Calculated properties

According to B3LYP, ordered Ba0.5Sr0.5Hf0.5Ti0.5O3 in No. 25 has a calculated VBM–CBM gap of 4.47 eV.